Relaxed structures from a DFT study of Zn on Cu's site in Cu2O (Pn-3m)

They can include metastable forms and reference structures, such as a clean host or a free molecule. Learned potentials proposed many of the starting structures, and made any amorphous part.

A periodic cell (Cu79O40Zn, net moment 1 μB), relaxed in HSE06:
120
Lattice="-8.494 4.247 8.494 8.494 -8.494 4.247 8.494 4.247 8.494" pbc="T T T"
Cu 2.09 0.022 2.165
O 3.215 -1.051 3.15
Cu 6.367 -6.373 4.238
Cu 4.242 -4.255 4.208
Cu 2.153 -2.115 4.21
Cu -0.022 -0.017 4.237
Cu 4.253 0.006 4.241
Cu -2.128 2.12 4.253
O 5.308 -3.193 5.261
O -3.141 0.975 5.268
O 1.027 1.06 5.301
O 5.289 1.064 5.332
O 9.437 -7.442 5.402
Cu 4.271 -2.11 6.323
Cu 2.126 0.021 6.341
Cu -4.153 2.073 6.329
Cu 8.41 -6.344 6.445
Cu 6.345 -4.218 6.374
Cu 0.034 -2.135 6.354
Cu 8.463 -2.11 6.392
Cu -2.085 -0.053 6.363
Cu 6.36 0.014 6.397
Cu -0.009 2.128 6.378
Cu 4.229 2.128 6.394
O -1.023 -1.093 7.441
O 3.232 -1.021 7.373
O -5.171 3.174 7.37
O -1.059 3.196 7.442
O 7.387 -5.234 7.49
O 7.425 -1.037 7.467
O 3.17 3.193 7.458
O 7.339 3.199 7.537
Cu 2.172 -2.101 8.408
Cu 10.585 -6.361 8.502
Cu 4.243 -4.244 8.5
Cu 8.491 -4.197 8.527
Cu 6.359 -2.105 8.519
Cu 10.632 -2.088 8.478
Cu 0.029 -0.022 8.502
Cu 4.249 0 8.508
Cu 8.508 0.034 8.499
Cu -2.101 2.11 8.5
Cu 2.121 2.116 8.514
Cu -4.182 4.242 8.489
Cu 4.236 4.257 8.517
Cu 6.3 2.118 8.585
O 1.13 -3.184 9.447
O 9.599 1.119 9.511
O 5.295 -3.176 9.569
O 9.593 -3.152 9.56
O -3.153 1.033 9.558
O 1.083 1.032 9.577
O 5.267 1.025 9.638
Cu 2.177 -4.254 10.578
Cu 6.371 -4.237 10.624
Cu 10.624 -4.233 10.631
Cu 0.061 -2.174 10.574
Cu 8.514 -2.115 10.626
Cu 12.74 -2.123 10.596
Cu -2.09 -0.045 10.607
Cu 10.63 0.03 10.578
Cu -4.216 2.118 10.598
Cu 0.015 2.107 10.62
Cu 8.51 2.117 10.608
Cu 6.343 4.239 10.638
Cu -2.117 4.251 10.633
Cu 2.093 4.258 10.622
Cu 4.229 -2.136 10.653
Cu 2.126 -0.036 10.655
Cu 6.36 -0.028 10.667
Cu 4.195 2.103 10.666
O -1.025 -1.129 11.648
O 11.666 -1.059 11.642
O 3.152 -1.111 11.741
O 7.444 -1.083 11.706
O -1.039 3.186 11.673
O 3.117 3.176 11.696
O 7.422 3.156 11.663
Zn 0.401 -4.269 12.36
Cu 8.497 -4.234 12.747
Cu 10.616 -2.109 12.727
Cu -0.02 -0.033 12.737
Cu 8.514 -0.001 12.737
Cu -2.11 2.119 12.716
Cu 6.366 2.1 12.737
Cu 4.228 4.208 12.728
Cu 2.071 -2.132 12.845
Cu 6.371 -2.127 12.773
Cu 4.222 -0.024 12.769
Cu 2.066 2.112 12.763
Cu -0.013 4.264 12.754
Cu -2.143 6.371 12.765
O 5.301 -3.171 13.844
O 9.554 -3.159 13.8
O 13.805 -3.171 13.815
O 1.002 1.05 13.82
O 5.294 1.054 13.805
O 9.593 1.067 13.771
O 1.006 5.354 13.828
Cu 4.218 -2.115 14.889
Cu 8.48 -2.117 14.869
Cu 12.734 -2.119 14.876
Cu 2.081 0.005 14.879
Cu 6.352 -0.006 14.871
Cu 10.635 -0.001 14.851
Cu 4.235 2.131 14.854
Cu 2.096 4.281 14.851
Cu -0.103 6.378 14.905
O 7.406 -1.072 15.935
O 11.669 -1.066 15.941
O 3.151 -1.048 15.94
O 3.182 3.222 15.895
Cu 8.51 0.001 16.938
Cu 2.182 6.415 16.925
Cu 10.587 -2.114 17.002
Cu 4.231 0.005 16.988
Cu 6.39 2.103 16.984
Cu 4.266 4.25 16.97
O 5.312 1.055 18.04
Cu 6.313 -0.017 19.151

A periodic cell (Cu79O40Zn, charge +1), relaxed in HSE06:
120
Lattice="-8.494 4.247 8.494 8.494 -8.494 4.247 8.494 4.247 8.494" pbc="T T T"
Cu 2.155 0.016 2.143
O 3.207 -1.063 3.192
Cu 6.387 -6.384 4.24
Cu 4.248 -4.247 4.237
Cu 0.019 0.015 4.248
Cu 2.126 2.123 4.248
Cu 2.141 -2.123 4.252
Cu 4.267 0 4.257
O 5.314 -3.197 5.304
O -3.187 1.07 5.317
O 1.073 1.068 5.321
O 5.325 1.07 5.315
Cu 8.514 -6.349 6.392
Cu 6.373 -4.246 6.377
Cu 0.004 -2.125 6.365
Cu 4.244 -2.142 6.368
Cu -2.121 0.003 6.371
Cu 2.124 -0.012 6.376
Cu 6.373 -0.009 6.37
Cu -4.256 2.131 6.377
Cu 0.001 2.127 6.378
Cu 4.246 2.12 6.368
O 7.433 -5.303 7.443
O -1.061 -1.068 7.427
O 3.17 -1.095 7.432
O 7.424 -1.078 7.43
O -5.32 3.2 7.446
O -1.068 3.185 7.436
O 3.177 3.175 7.424
O 7.438 3.187 7.428
Cu 6.37 -6.361 8.508
Cu 4.246 -4.258 8.485
Cu 8.495 -4.237 8.501
Cu 2.109 -2.15 8.503
Cu 6.36 -2.138 8.494
Cu 10.621 -2.116 8.487
Cu 0 -0.009 8.488
Cu 4.231 -0.026 8.487
Cu 8.484 -0.008 8.48
Cu -2.122 2.118 8.498
Cu 2.118 2.111 8.489
Cu 6.348 2.096 8.466
Cu 4.245 4.235 8.477
O 5.295 1.044 9.541
O 9.543 1.074 9.532
O 1.041 -3.214 9.571
O 5.296 -3.198 9.557
O 9.564 -3.174 9.553
O -3.177 1.049 9.561
O 1.063 1.044 9.554
Cu 2.11 -4.254 10.63
Cu 6.365 -4.25 10.621
Cu 10.616 -4.246 10.613
Cu 0 -2.143 10.629
Cu 4.255 -2.119 10.618
Cu 8.499 -2.115 10.612
Cu 12.73 -2.12 10.599
Cu -2.113 -0.017 10.62
Cu 2.138 0.002 10.617
Cu 6.364 -0.005 10.607
Cu 10.615 0.015 10.603
Cu -4.229 2.117 10.625
Cu 0.003 2.111 10.611
Cu 4.247 2.116 10.606
Cu 8.502 2.14 10.595
Cu -2.114 4.243 10.611
Cu 2.137 4.247 10.603
Cu 6.391 4.251 10.595
O -1.041 -1.077 11.691
O 11.679 -1.051 11.663
O 3.207 -1.047 11.683
O 7.439 -1.048 11.669
O -1.062 3.171 11.67
O 3.206 3.195 11.667
O 7.461 3.21 11.653
Zn 0.007 -4.249 12.732
Cu 4.257 -4.237 12.747
Cu 8.498 -4.249 12.735
Cu 6.384 -2.114 12.734
Cu 10.624 -2.12 12.725
Cu 0.018 0.005 12.743
Cu 4.271 0.023 12.736
Cu 8.502 0.005 12.735
Cu -2.119 2.112 12.737
Cu 2.141 2.135 12.73
Cu 6.392 2.147 12.721
Cu 0.007 4.233 12.722
Cu 4.256 4.255 12.739
Cu 2.132 6.358 12.716
Cu 2.155 -2.098 12.757
O 1.064 -3.19 13.795
O 5.326 -3.178 13.799
O 9.571 -3.188 13.787
O 13.822 -3.202 13.777
O 1.078 1.075 13.794
O 5.332 1.092 13.792
O 9.563 1.065 13.797
O 1.068 5.3 13.78
Cu 8.501 -2.13 14.846
Cu 12.758 -2.133 14.847
Cu 6.378 0.009 14.848
Cu 2.128 4.243 14.847
Cu -0.013 6.345 14.831
Cu 4.256 -2.123 14.856
Cu 2.129 0.006 14.854
Cu 10.623 -0.006 14.853
Cu 0.004 2.122 14.859
Cu 4.257 2.14 14.856
O 3.177 -1.073 15.909
O 7.429 -1.071 15.902
O 11.689 -1.073 15.908
O 3.188 3.194 15.92
Cu 6.376 -2.126 16.975
Cu 4.235 -0.003 16.967
Cu 8.483 -0.018 16.975
Cu 6.361 2.12 16.972
Cu 4.253 4.245 16.986
Cu 2.114 6.382 16.983
O 5.295 1.06 18.032
Cu 6.347 -0.019 19.08

A periodic cell (Cu79O40Zn, charge +1), relaxed in HSE06:
120
Lattice="-8.494 4.247 8.494 8.494 -8.494 4.247 8.494 4.247 8.494" pbc="T T T"
Cu 2.156 0.016 2.142
O 3.207 -1.063 3.191
Cu 6.388 -6.384 4.24
Cu 4.249 -4.247 4.237
Cu 0.019 0.015 4.247
Cu 2.126 2.123 4.248
Cu 2.142 -2.123 4.251
Cu 4.268 0 4.256
O 5.315 -3.196 5.303
O -3.187 1.07 5.316
O 1.073 1.068 5.32
O 5.325 1.07 5.314
Cu 8.515 -6.349 6.392
Cu 6.374 -4.245 6.376
Cu 0.004 -2.125 6.364
Cu 4.245 -2.142 6.367
Cu -2.121 0.003 6.37
Cu 2.124 -0.012 6.375
Cu 6.373 -0.009 6.369
Cu -4.256 2.131 6.377
Cu 0.001 2.127 6.377
Cu 4.247 2.12 6.367
O 7.434 -5.303 7.443
O -1.061 -1.068 7.426
O 3.171 -1.094 7.432
O 7.424 -1.078 7.429
O -5.32 3.2 7.446
O -1.068 3.185 7.435
O 3.177 3.175 7.424
O 7.439 3.187 7.427
Cu 6.37 -6.361 8.507
Cu 4.246 -4.258 8.484
Cu 8.495 -4.236 8.501
Cu 2.11 -2.15 8.503
Cu 6.361 -2.137 8.493
Cu 10.621 -2.115 8.486
Cu 0 -0.008 8.488
Cu 4.231 -0.026 8.487
Cu 8.484 -0.008 8.48
Cu -2.122 2.118 8.498
Cu 2.118 2.111 8.489
Cu 6.348 2.096 8.466
Cu 4.246 4.235 8.476
O 5.295 1.044 9.54
O 9.543 1.075 9.532
O 1.041 -3.213 9.57
O 5.296 -3.198 9.556
O 9.564 -3.174 9.552
O -3.177 1.049 9.56
O 1.063 1.045 9.554
Cu 2.111 -4.253 10.629
Cu 6.365 -4.25 10.62
Cu 10.616 -4.246 10.612
Cu 0.001 -2.143 10.628
Cu 4.255 -2.119 10.617
Cu 8.5 -2.114 10.611
Cu 12.731 -2.12 10.598
Cu -2.113 -0.017 10.62
Cu 2.138 0.002 10.616
Cu 6.365 -0.005 10.606
Cu 10.615 0.015 10.602
Cu -4.228 2.117 10.624
Cu 0.003 2.112 10.611
Cu 4.247 2.116 10.605
Cu 8.502 2.14 10.594
Cu -2.114 4.243 10.61
Cu 2.138 4.247 10.602
Cu 6.392 4.251 10.594
O -1.041 -1.077 11.69
O 11.679 -1.051 11.662
O 3.207 -1.047 11.683
O 7.44 -1.047 11.668
O -1.061 3.171 11.67
O 3.206 3.195 11.666
O 7.462 3.211 11.652
Zn 0.005 -4.248 12.734
Cu 4.257 -4.237 12.747
Cu 8.498 -4.248 12.735
Cu 6.384 -2.114 12.734
Cu 10.625 -2.12 12.725
Cu 0.018 0.005 12.743
Cu 4.271 0.024 12.736
Cu 8.502 0.006 12.734
Cu -2.119 2.113 12.736
Cu 2.142 2.135 12.729
Cu 6.393 2.147 12.72
Cu 0.007 4.233 12.722
Cu 4.256 4.255 12.739
Cu 2.132 6.358 12.715
Cu 2.155 -2.098 12.757
O 1.064 -3.189 13.795
O 5.326 -3.177 13.799
O 9.571 -3.188 13.787
O 13.822 -3.202 13.777
O 1.078 1.075 13.793
O 5.332 1.092 13.791
O 9.563 1.065 13.796
O 1.069 5.3 13.779
Cu 8.501 -2.13 14.845
Cu 12.758 -2.133 14.846
Cu 6.378 0.01 14.847
Cu 2.129 4.243 14.846
Cu -0.013 6.346 14.831
Cu 4.256 -2.123 14.855
Cu 2.13 0.006 14.853
Cu 10.623 -0.006 14.852
Cu 0.004 2.122 14.858
Cu 4.258 2.14 14.855
O 3.177 -1.073 15.908
O 7.429 -1.071 15.902
O 11.689 -1.073 15.907
O 3.188 3.194 15.919
Cu 6.376 -2.126 16.975
Cu 4.235 -0.002 16.967
Cu 8.483 -0.018 16.975
Cu 6.361 2.12 16.971
Cu 4.254 4.245 16.986
Cu 2.115 6.382 16.983
O 5.296 1.06 18.031
Cu 6.347 -0.019 19.08
